PBEsol gives a single In atom adsorbed at an A-type, square-microfaceted step of Cu(111) (remark: the same calculation in r2SCAN+rVV10 missed its lab check on metal adatoms) an adatom adsorption energy at the lower step edge, referenced to the isolated atom (negative if bound) of -3.504 eV.

r2SCAN ΔSCF on r2SCAN+rVV10 geometries predicts that a Ge atom (in GeH3; bonded to 3 H, and to O of the surface) of reacted GeH4 (split into GeH3 (on O) and H (on Zn)) on clean wz-ZnO(10-10) surface (adsorbate coverage of 0.75 per nm²) (remark: its lab check passed, but had no case like this; a 3p hole stands in for the 3d one; other products may be lower) has a Ge 3d5/2 binding energy (referenced to the vacuum level of the adsorbate-free surface, calibrated to one measured line) of 36.51 eV.

HSE06-D3//r2SCAN+rVV10 gives CoCp2 adsorbed on α-cristobalite SiO2(101) with 4.9 F per nm² (non-dissociative adsorption, θ = 0.61 nm⁻²) (remark: not checked against measurements) an E_ads (negative for stable adsorption) of -0.47 eV.

DD-PBE0 on HSE06 geometries gives magnesium at the indium position complexed with tin at the indium position in c-In₂O₃ (charge +1, spin 1/2, on the In site with 6 O at a mean 2.18 Å and the In site with 6 O at a mean 2.19 Å, about C1 symmetry, nucleus: In with 6 O at 2.13 to 2.27 Å, 4.64 Å from the atom with the most spin) a ¹¹⁵In nuclear quadrupole coupling constant of 89.3 MHz and a net unpaired spin inside the atomic Voronoi polyhedron of 0.001 electrons.

harmonic transition-state theory on rev-vdW-DF2 predicts that the reaction NiCp(NO)* → Ni(Cp)* + NO* on Ni/Si-terminated NiSi(111) precovered with 2.6 H per nm² (1.16 nm² cell) (remark: this method missed its lab check on clean surfaces' barriers; the layer rearranges into a higher form than its reference, and a lower one may exist; may be too fast, as any rise to the separated fragments isn't counted) has a log10(k_f/s⁻¹) at 200 °C of 10.7, a log10(k_f/s⁻¹) at 300 °C of 11.1, a log10(k_f/s⁻¹) at 400 °C of 11.4 and a log10 of the probability of reaction per impinging gas molecule at 300 °C, provided the layer does not block it of 0.0.

r²SCAN gives a Ga atom (bonded to 4 O; 3.30 Å from the defect) at an O vacancy with one H 3.8 Å away (charge -1; as H on metal; the missing O was bonded to 3 Ga; the metals nearest to the vacant site are Ga at 1.4 Å, In at 2.1 Å, Zn at 2.4 Å, Ga at 3.3 Å and Ga at 3.4 Å) in amorphous In-Ga-Zn oxide (In:Ga:Zn = 1:3:2) (remark: such values missed their lab check; a learned potential made the glass; metals trap two of the electrons, and in HSE06 such forms are almost never as stable as charge +1) a ⁷¹Ga C_Q of -13.6 MHz and a η_Q of 0.20.

RPBE//rev-vdW-DF2 gives MoCp(CO)2(NO) adsorbed on Mo(110) precovered with 9.1 CO per nm² (1.75 nm² cell) (remark: the same calculation in rev-vdW-DF2 missed its lab check on clean surfaces; an adsorbed state may be short-lived) an adsorption energy (negative values indicate binding) of -1.40 eV.

HSE06 gives gold at the silicon position in zincblende SiGe [F-43m] (ordered compound, not a random alloy, M_tot(q = -1) = 0 μB, M_tot(q = -2) = 1 μB) (remark: the spin is unsure; the same atoms are lower as another defect) a configuration-coordinate difference ΔQ between the q = -1 and q = -2 equilibrium geometries of 2.02 amu^½ Å and a maximum displacement of any atom between the q = -1 and q = -2 geometries of 0.08 Å.

HSE06 predicts that cadmium at the gallium position complexed with manganese at the gallium position in Ga1 N1 (charge +1, spin 1, about Cs symmetry, nucleus: Cd with 4 N at 2.15 to 2.28 Å, part of the defect, 3.24 Å from the atom with the most spin) has a net unpaired spin inside the atomic Voronoi polyhedron of 0.004 electrons, a spin-up minus spin-down s occupation in the atom's PAW sphere of 0.003 electrons, a N_p↑ − N_p↓ in the atom's PAW sphere of 0.003 electrons and a d-orbital spin population in the atom's PAW sphere of -0.001 electrons.

HSE06 predicts that a complex of one nitrogen vacancy and 2 hydrogen atoms near the interface of Al₂O₃ on Al₀.₂₅Ga₀.₇₅N(0001) (Ga-face Al₀.₂₅Ga₀.₇₅N(0001)/Al₂O₃, interface no. 1, 1.5 Å on the Al₀.₂₅Ga₀.₇₅N side) (remark: one site in one model; this method missed its lab check) has a one third of the trace of the 69Ga hyperfine tensor A, atom with the most spin, charge state 0 of 2435.7 MHz.

ωB97X-D3(BJ) gives the product complex of the gas-phase protolysis Mo((CH3)3CN)2(N(CH3)2)2 + CH3CH(CH3)OH → Mo(CH3CH(CH3)O)((CH3)3CN)2(N(CH3)2) + HN(CH3)2 (in the singlet electronic state) a ΔS(298 K, 1 bar) relative to separated reactants of -216.5 J/(mol K) and a net charge of the first reactant fragment from Hirshfeld population analysis of 0.14 e.

rev-vdW-DF2 predicts that single I atom on the Ir(111) surface bearing 1.9 CH3C5H4 per nm² (lateral cell area: 1.61 nm²) (remark: this method missed its lab check on clean surfaces) has an adsorption energy (negative values indicate binding) of -2.92 eV.